Relaxed structures from a DFT study of a C vacancy near the interface of nitrided SiO2 on the polar faces of 4H-SiC

They can include metastable forms and reference structures, such as a clean host or a free molecule. Learned potentials proposed many of the starting structures, and made any amorphous part.

A periodic cell (C82H3N13O62Si122, charge -1, net moment 1 μB), relaxed in HSE06:
282
Lattice="11.0972 0 0 -0.4268 11.089 0 -0.4669 -0.38 26.8402" pbc="T T T"
C 7.996 0.7 0.559
C 2.036 2.063 0.732
C 3.294 7.294 0.712
C 0.209 7.946 0.702
C 10.135 2.94 0.823
C 6.341 6.518 0.772
N 5.015 1.378 0.949
C 1.22 5.061 0.885
N 8.382 8.786 0.914
N 5.415 9.566 0.895
N 10.552 10.97 0.922
N 7.104 3.609 0.997
N 4.202 4.286 0.997
N 9.255 5.824 1.033
N 2.458 10.25 0.966
Si 9.737 1.133 1.333
Si 5.034 7.855 1.314
Si 10.053 9.288 1.325
Si 7.113 10.007 1.283
Si 1.585 0.324 1.384
Si 6.691 1.903 1.375
Si 3.769 2.59 1.388
Si 0.771 3.334 1.448
Si 2.953 5.518 1.448
Si 8.054 7.077 1.429
Si 1.999 8.551 1.357
Si 4.148 10.758 1.391
Si 8.783 4.137 1.462
Si 5.85 4.778 1.463
Si -0.154 6.25 1.493
C 9.693 1.132 3.231
C 5.002 7.773 3.219
C 2 8.497 3.247
C 10.136 9.238 3.23
C 7.141 10.029 3.204
C 1.587 0.379 3.267
C 6.722 1.855 3.259
C 3.722 2.591 3.275
C 0.754 3.335 3.31
C 8.842 4.088 3.322
C 5.866 4.828 3.321
C 2.891 5.565 3.311
C -0.111 6.289 3.338
C 7.989 7.056 3.298
C 4.152 10.733 3.269
Si 6.288 0.139 3.897
Si 3.296 0.869 3.91
Si 0.309 1.605 3.903
Si 8.418 2.352 3.91
Si 5.437 3.088 3.916
Si 2.463 3.829 3.929
Si 10.558 4.564 3.947
Si 7.567 5.328 3.943
Si 4.592 6.062 3.924
Si 1.6 6.787 3.93
Si 9.7 7.539 3.929
Si 6.709 8.298 3.881
Si 3.719 9.005 3.885
Si 0.731 9.738 3.895
Si 8.85 10.485 3.87
C 6.292 0.136 5.789
C 3.301 0.871 5.795
C 0.31 1.608 5.787
C 8.427 2.35 5.795
C 5.444 3.09 5.796
C 2.457 3.832 5.803
C 10.562 4.574 5.822
C 7.569 5.323 5.815
C 4.591 6.06 5.802
C 1.6 6.791 5.811
C 9.702 7.537 5.81
C 6.709 8.281 5.779
C 3.723 9.002 5.782
C 0.74 9.734 5.786
C 8.854 10.474 5.772
Si 1.591 0.371 6.409
Si 9.703 1.107 6.41
Si 6.721 1.858 6.426
Si 3.737 2.598 6.42
Si 0.747 3.335 6.423
Si 8.846 4.085 6.422
Si 5.862 4.82 6.431
Si 2.886 5.559 6.425
Si -0.112 6.311 6.44
Si 7.993 7.049 6.433
Si 5.008 7.782 6.427
Si 2.021 8.512 6.44
Si 10.138 9.252 6.442
Si 7.144 9.995 6.42
Si 4.155 10.728 6.42
C 1.592 0.365 8.277
C 9.703 1.099 8.281
C 6.723 1.861 8.305
C 3.742 2.602 8.289
C 0.747 3.336 8.297
C 8.842 4.091 8.287
C 5.859 4.815 8.309
C 2.888 5.556 8.29
C -0.111 6.323 8.318
C 8 7.043 8.315
C 5.011 7.772 8.304
C 2.03 8.514 8.327
C 10.148 9.25 8.338
C 7.145 9.989 8.305
C 4.158 10.728 8.303
Si 7.998 0.625 8.941
Si 5.011 1.369 8.935
Si 2.044 2.075 8.895
Si 10.103 2.835 8.875
Si 7.144 3.591 8.941
Si 1.178 5.095 8.906
Si 6.29 6.54 8.942
Si 5.434 9.49 8.946
Si -0.102 -0.109 8.954
Si 4.152 4.325 8.954
Si 9.288 5.808 8.95
Si 3.306 7.271 8.959
Si 0.346 8.03 9.024
Si 8.432 8.767 8.956
Si 2.446 10.243 8.955
C 2.046 2.067 10.75
C 10.088 2.828 10.716
C 7.993 0.625 10.831
C 5.009 1.382 10.814
C 7.15 3.595 10.828
C 1.174 5.104 10.76
C 9.297 5.805 10.842
C 6.303 6.527 10.821
C 3.316 7.241 10.828
C 8.436 8.77 10.841
C 5.422 9.475 10.835
C 2.446 10.271 10.827
C -0.101 -0.103 10.852
C 4.151 4.321 10.854
C 0.379 8.038 10.976
Si 0.735 3.332 11.15
Si 9.712 1.135 11.445
Si 6.706 1.871 11.439
Si 8.875 4.063 11.443
Si 8.002 7.038 11.441
Si 4.151 10.748 11.437
Si 1.598 0.387 11.516
Si 3.706 2.594 11.461
Si 5.868 4.813 11.473
Si 2.851 5.54 11.497
Si -0.095 6.282 11.526
Si 5.006 7.72 11.467
Si 10.145 9.271 11.511
Si 7.123 9.988 11.456
Si 2.183 8.562 11.626
C 0.71 3.319 12.87
C 9.706 1.156 13.338
C 6.664 1.867 13.305
C 7.97 7.042 13.302
C 7.077 9.996 13.337
C 4.115 10.719 13.307
C 3.668 2.591 13.364
C 8.879 4.03 13.354
C 5.883 4.812 13.382
C 2.801 5.473 13.431
C 4.956 7.683 13.365
C 10.055 9.295 13.399
C 1.558 0.416 13.501
C -0.18 6.209 13.454
Si 3.532 8.924 13.588
Si 6.213 0.138 13.931
Si 0.338 1.83 13.895
Si 8.382 2.341 13.915
Si 2.19 3.72 13.88
Si -0.4 4.363 13.898
Si 7.634 5.312 13.912
Si 8.77 10.538 13.946
Si 3.309 0.86 13.987
Si 5.397 3.11 13.975
Si 4.524 5.953 14.033
Si 9.647 7.558 13.96
Si 6.65 8.247 13.954
Si 1.504 6.716 14.112
Si 0.674 9.691 14.072
C 0.71 3.287 15.181
O 3.224 8.862 15.209
H 6.66 8.245 15.436
O 7.897 5.42 15.533
O 3.618 0.948 15.614
O 8.361 2.18 15.556
O 8.517 10.725 15.582
N 6.27 0.4 15.679
N 5.346 3.094 15.741
O 4.545 5.673 15.684
N 9.46 7.729 15.678
N 0.635 9.41 15.846
N 1.557 6.692 15.903
Si 7.889 0.745 16.173
Si 2.017 8.37 16.166
Si 5.026 1.454 16.27
H 0.696 3.255 16.269
Si 8.936 6.276 16.424
Si 4.984 4.486 16.715
O 10.283 5.384 16.732
Si 10.415 8.726 16.719
Si 0.538 6.193 17.197
O 6.079 5.153 17.73
O -0.024 7.631 17.743
O 2.612 8.466 17.666
O 7.897 0.864 17.756
O 3.889 3.92 17.822
O 8.185 6.733 17.752
O 4.873 1.506 17.891
O 9.7 9.629 17.865
Si 6.843 6.326 18.524
O 1.089 5.593 18.629
Si 3.957 2.571 18.724
O 5.947 7.663 18.694
O 0.227 0.631 18.811
O 2.471 1.972 18.917
Si 7.599 0.378 19.249
Si 2.447 8.844 19.212
Si 9.97 10.447 19.219
O 6.011 10.333 19.295
O 2.02 10.401 19.283
Si 1.686 0.716 19.511
Si 5.501 8.839 19.708
O 8.971 -0.239 19.794
O 7.406 5.81 19.946
O 3.908 8.783 19.891
Si 0.649 6.385 20.004
O 1.43 7.829 19.983
O 7.371 1.721 20.117
O 10.109 6.222 20.138
O 4.559 2.76 20.21
O -0.408 9.806 20.568
Si 8.777 5.505 20.746
O 8.895 3.875 20.835
O 1.42 0.844 21.121
O 6.139 8.478 21.142
Si 7.878 2.699 21.31
O 1.165 5.721 21.398
Si 5.092 2.603 21.72
Si 0.194 10.688 21.81
O 6.506 3.384 21.857
O 5.424 1.077 22.174
O 8.553 6.078 22.233
O 7.603 10.395 22.161
O 8.592 1.83 22.48
Si 6.584 9.201 22.494
O 10.512 0.094 22.745
O 3.97 3.121 22.747
O 1.236 9.94 22.806
Si 8.951 0.333 22.985
Si 1.276 5.801 22.998
O 5.325 9.825 23.285
O 7.314 8.129 23.409
O 1.825 4.382 23.511
Si 7.719 6.586 23.494
O 2.327 6.929 23.469
Si 5.28 0.248 23.554
O 6.392 5.684 23.699
O -0.104 6.124 23.762
O 3.719 0.224 23.885
Si 3.168 3.672 24.022
Si 2.023 10.372 24.159
O 8.612 0.023 24.556
O 4.578 7.32 24.682
O 6.14 0.878 24.795
O 4.176 4.69 24.772
Si 5.278 5.864 24.842
O 8.632 6.548 24.808
Si 2.985 7.535 24.802
O 2.553 9.067 24.924
O 1.506 0.149 25.135
O 2.63 2.555 25.062
Si 10.115 6.056 25.117
O -0.051 2.177 25.235
O 8.279 2.365 25.369
Si 7.606 0.866 25.522
O 9.967 4.477 25.488
Si 1.425 1.666 25.697
Si 9.735 2.917 25.849
O 2.545 6.731 26.146
O -0.303 7.144 26.148
O 6.09 5.874 26.229
H 0.79 4.689 26.637

A periodic cell (C82H3N13O62Si122, charge -2), relaxed in HSE06:
282
Lattice="11.0972 0 0 -0.4268 11.089 0 -0.4669 -0.38 26.8402" pbc="T T T"
C 8 0.706 0.556
C 2.042 2.068 0.728
C 3.298 7.298 0.707
C 0.213 7.951 0.698
C 10.14 2.944 0.818
C 6.345 6.524 0.767
N 5.02 1.383 0.942
C 1.225 5.066 0.879
N 8.387 8.792 0.907
N 5.419 9.571 0.887
N 10.556 10.975 0.916
N 7.109 3.615 0.989
N 4.208 4.291 0.99
N 9.26 5.829 1.025
N 2.463 10.255 0.958
Si 9.741 1.137 1.331
Si 5.038 7.86 1.311
Si 10.057 9.293 1.323
Si 7.117 10.012 1.28
Si 1.59 0.329 1.382
Si 6.695 1.909 1.373
Si 3.775 2.595 1.385
Si 0.776 3.34 1.445
Si 2.958 5.523 1.445
Si 8.059 7.082 1.425
Si 2.003 8.556 1.353
Si 4.153 10.764 1.388
Si 8.788 4.142 1.458
Si 5.856 4.783 1.46
Si -0.149 6.256 1.49
C 9.697 1.138 3.225
C 5.008 7.779 3.212
C 2.006 8.503 3.239
C 10.14 9.244 3.223
C 7.146 10.035 3.197
C 1.592 0.385 3.26
C 6.727 1.862 3.254
C 3.728 2.596 3.268
C 0.759 3.341 3.302
C 8.847 4.094 3.315
C 5.872 4.834 3.315
C 2.897 5.57 3.304
C -0.106 6.294 3.331
C 7.994 7.062 3.29
C 4.158 10.739 3.262
Si 6.294 0.146 3.896
Si 3.302 0.875 3.907
Si 0.313 1.612 3.9
Si 8.423 2.359 3.909
Si 5.442 3.094 3.915
Si 2.468 3.833 3.925
Si 10.563 4.569 3.943
Si 7.572 5.335 3.942
Si 4.599 6.068 3.921
Si 1.605 6.793 3.925
Si 9.705 7.545 3.926
Si 6.716 8.304 3.878
Si 3.725 9.011 3.881
Si 0.736 9.744 3.891
Si 8.854 10.491 3.868
C 6.299 0.142 5.782
C 3.308 0.877 5.787
C 0.314 1.615 5.777
C 8.431 2.358 5.79
C 5.45 3.097 5.791
C 2.463 3.835 5.793
C 10.567 4.58 5.812
C 7.576 5.332 5.811
C 4.599 6.067 5.794
C 1.606 6.796 5.8
C 9.708 7.544 5.802
C 6.717 8.288 5.771
C 3.73 9.008 5.772
C 0.745 9.742 5.775
C 8.857 10.483 5.764
Si 1.595 0.378 6.404
Si 9.708 1.114 6.409
Si 6.726 1.864 6.428
Si 3.744 2.603 6.42
Si 0.753 3.341 6.421
Si 8.852 4.093 6.424
Si 5.87 4.828 6.434
Si 2.893 5.563 6.418
Si -0.106 6.316 6.434
Si 8 7.057 6.437
Si 5.017 7.789 6.424
Si 2.027 8.519 6.433
Si 10.141 9.262 6.436
Si 7.149 10.002 6.423
Si 4.163 10.733 6.419
C 1.596 0.377 8.264
C 9.707 1.108 8.276
C 6.728 1.868 8.302
C 3.75 2.607 8.283
C 0.753 3.344 8.288
C 8.849 4.101 8.284
C 5.869 4.825 8.307
C 2.896 5.557 8.273
C -0.105 6.327 8.302
C 8.008 7.052 8.315
C 5.023 7.781 8.291
C 2.037 8.52 8.309
C 10.151 9.263 8.322
C 7.15 9.995 8.304
C 4.167 10.733 8.292
Si 8.002 0.631 8.946
Si 5.016 1.37 8.942
Si 2.051 2.084 8.893
Si 10.109 2.843 8.874
Si 7.152 3.598 8.947
Si 1.187 5.105 8.898
Si 3.32 7.271 8.938
Si 2.452 10.256 8.942
Si -0.095 -0.099 8.952
Si 4.163 4.331 8.953
Si 9.297 5.818 8.956
Si 6.297 6.551 8.954
Si 0.343 8.038 8.999
Si 8.44 8.777 8.964
Si 5.436 9.495 8.957
C 2.054 2.081 10.743
C 10.095 2.838 10.711
C 1.187 5.117 10.745
C -0.095 -0.088 10.845
C 7.997 0.63 10.829
C 5.011 1.374 10.812
C 7.162 3.599 10.829
C 4.168 4.325 10.845
C 9.311 5.817 10.848
C 6.309 6.543 10.828
C 3.329 7.234 10.786
C 8.449 8.784 10.847
C 5.42 9.478 10.839
C 2.443 10.282 10.799
C 0.367 8.046 10.923
Si 0.743 3.348 11.143
Si 9.714 1.144 11.445
Si 6.705 1.87 11.444
Si 8.887 4.075 11.449
Si 1.602 0.405 11.52
Si 3.722 2.598 11.46
Si 5.884 4.824 11.479
Si 2.868 5.542 11.494
Si -0.071 6.303 11.525
Si 8.01 7.053 11.456
Si 4.987 7.731 11.507
Si 2.162 8.543 11.515
Si 10.167 9.287 11.518
Si 7.12 9.99 11.464
Si 4.136 10.732 11.474
C 0.714 3.358 12.859
C 9.706 1.172 13.334
C 6.664 1.856 13.306
C 7.991 7.068 13.315
C 7.082 9.991 13.339
C 4.048 10.681 13.315
C 3.689 2.599 13.356
C 8.907 4.053 13.361
C 5.915 4.811 13.383
C 2.84 5.423 13.42
C 4.877 7.678 13.368
C 10.15 9.323 13.414
C 1.545 0.509 13.498
C -0.093 6.283 13.458
Si 3.027 8.797 13.701
Si 6.162 0.098 13.92
Si 0.33 1.879 13.88
Si 8.383 2.352 13.912
Si 2.214 3.712 13.86
Si -0.36 4.42 13.895
Si 7.657 5.334 13.913
Si 6.584 8.246 13.947
Si 8.794 10.538 13.944
Si 3.319 0.87 13.971
Si 5.413 3.112 13.968
Si 4.546 5.959 14.016
Si 9.695 7.595 13.969
Si 1.666 6.722 14.142
Si 0.815 9.807 14.131
C 0.729 3.319 15.168
H 6.637 8.24 15.429
O 3.352 8.869 15.384
O 7.922 5.434 15.538
O 3.603 0.98 15.611
O 8.356 2.182 15.555
O 8.524 10.732 15.579
N 6.259 0.392 15.672
N 5.359 3.091 15.74
O 4.561 5.667 15.674
N 9.496 7.743 15.691
N 1.599 6.683 15.949
N 0.687 9.415 15.902
Si 7.877 0.741 16.152
Si 2.086 8.368 16.237
Si 5.022 1.451 16.258
H 0.718 3.286 16.256
Si 8.956 6.294 16.428
Si 4.991 4.484 16.7
Si 10.457 8.729 16.737
O 10.292 5.393 16.76
Si 0.559 6.196 17.215
O 7.881 0.855 17.743
O 6.082 5.149 17.73
O 3.895 3.92 17.817
O 8.183 6.75 17.751
O -0.018 7.624 17.78
O 2.602 8.415 17.774
O 4.877 1.503 17.887
O 9.705 9.622 17.879
Si 6.842 6.328 18.513
Si 3.965 2.571 18.712
O 1.097 5.594 18.66
O 5.933 7.657 18.707
O 0.249 0.622 18.811
O 2.482 1.968 18.928
Si 7.596 0.38 19.237
Si 9.974 10.453 19.218
Si 2.45 8.834 19.296
O 6.018 10.325 19.318
O 2.039 10.398 19.361
Si 1.698 0.717 19.527
Si 5.504 8.831 19.727
O 8.98 -0.208 19.791
O 7.404 5.809 19.94
Si 0.645 6.384 20.023
O 3.918 8.779 19.973
O 7.363 1.724 20.112
O 1.422 7.829 20.071
O 4.564 2.766 20.204
O 10.104 6.228 20.157
O -0.419 9.82 20.581
Si 8.77 5.509 20.744
O 8.891 3.877 20.841
O 1.404 0.87 21.134
O 6.175 8.461 21.149
Si 7.873 2.698 21.303
O 1.153 5.685 21.409
Si 5.089 2.608 21.712
Si 0.191 10.703 21.814
O 6.505 3.383 21.861
O 5.418 1.081 22.171
O 8.542 6.083 22.233
O 7.623 10.387 22.163
O 8.587 1.828 22.476
Si 6.599 9.198 22.498
O 3.966 3.128 22.74
O 10.52 0.105 22.766
O 1.239 9.95 22.802
Si 8.956 0.336 22.986
Si 1.27 5.791 23.002
O 5.336 9.83 23.276
O 7.316 8.133 23.434
Si 5.285 0.25 23.549
O 1.818 4.379 23.537
Si 7.716 6.586 23.497
O 2.323 6.921 23.465
O 6.387 5.686 23.695
O -0.109 6.127 23.764
O 3.727 0.219 23.89
Si 3.17 3.67 24.023
Si 2.025 10.373 24.156
O 8.612 0.025 24.557
O 4.574 7.32 24.673
O 6.143 0.883 24.791
O 4.178 4.688 24.772
Si 5.276 5.866 24.839
O 8.627 6.537 24.813
Si 2.98 7.532 24.795
O 2.548 9.063 24.918
O 1.51 0.149 25.135
O 2.641 2.546 25.06
Si 10.113 6.056 25.119
O -0.044 2.179 25.231
O 8.284 2.368 25.364
Si 7.607 0.871 25.521
O 9.973 4.476 25.486
Si 1.431 1.666 25.696
Si 9.74 2.917 25.847
O 2.547 6.73 26.142
O -0.304 7.149 26.143
O 6.09 5.881 26.224
H 0.797 4.694 26.63
